Computed values

[MACE-MPA-0 (machine-learned potential)] Zn₄HfTi (space group F4̄3m): longitudinal sound velocity vl (polycrystalline) = 4.669 km/s, polycrystalline transverse sound velocity = 2.602 km/s, Debye temperature from elastic wave velocities = 344.3 K
[PET-OMat-S (machine-learned potential)] MgZrAuZn (space group F-43m): longitudinal sound velocity vl (polycrystalline) = 4.250 km/s, polycrystalline transverse sound velocity = 2.205 km/s, Debye temperature from elastic wave velocities = 278.1 K
[DFT (PBEsol)] SrMnRuAs2 (space group F222) (remark: not the ground state): longitudinal sound velocity vl (polycrystalline) = 4.365 km/s, polycrystalline transverse sound velocity = 2.317 km/s, Debye temperature from elastic wave velocities = 289.8 K
[DFT-LDA] Sn₃GeS₈ (space group C2) (remark: doubtful: it relaxed to a cell whose proportions differ from the given one's by over 8%): longitudinal sound velocity vl (polycrystalline) = 3.271 km/s, polycrystalline transverse sound velocity = 1.870 km/s, Debye temperature from elastic wave velocities = 213.6 K
[DFT (PBEsol)] InPd₂Ca₂ (space group Immm): longitudinal sound velocity vl (polycrystalline) = 4.127 km/s, polycrystalline transverse sound velocity = 2.099 km/s, Debye temperature from elastic wave velocities = 248.7 K
[r2SCAN meta-GGA] InPdTi₆ (space group Pm3̄): longitudinal sound velocity vl (polycrystalline) = 5.723 km/s, polycrystalline transverse sound velocity = 3.006 km/s, Debye temperature from elastic wave velocities = 389.7 K
[r2SCAN meta-GGA] Be2ZnCd3Te6 (space group P1): longitudinal sound velocity vl (polycrystalline) = 3.697 km/s, polycrystalline transverse sound velocity = 1.989 km/s, Debye temperature from elastic wave velocities = 214.3 K
[DFT (PBEsol)] Ga₂InAgLa (space group Imm2): longitudinal sound velocity vl (polycrystalline) = 4.032 km/s, polycrystalline transverse sound velocity = 2.168 km/s, Debye temperature from elastic wave velocities = 258.7 K
[DFT (PBEsol)] half-Heusler RhTiSb: longitudinal sound velocity vl (polycrystalline) = 5.422 km/s, polycrystalline transverse sound velocity = 2.736 km/s, Debye temperature from elastic wave velocities = 344.7 K
[HSE06 hybrid DFT] AgLiRuSc₃ (space group I4/mmm): longitudinal sound velocity vl (polycrystalline) = 4.890 km/s, polycrystalline transverse sound velocity = 2.667 km/s, Debye temperature from elastic wave velocities = 332.0 K
[r2SCAN meta-GGA] Al₅GaP₃As₃ (space group Pmm2): longitudinal sound velocity vl (polycrystalline) = 6.670 km/s, polycrystalline transverse sound velocity = 3.836 km/s, Debye temperature from elastic wave velocities = 455.3 K
[DFT (PBEsol)] AlGaSb₂ (space group Pmn2₁): longitudinal sound velocity vl (polycrystalline) = 4.343 km/s, polycrystalline transverse sound velocity = 2.462 km/s, Debye temperature from elastic wave velocities = 265.8 K